Simulation summary

Within AM05, niobium monoarsenide in I41md (remark: doubtful: it includes the strain energy of another functional's geometry) is found to have a formation energy of -0.74 eV per atom.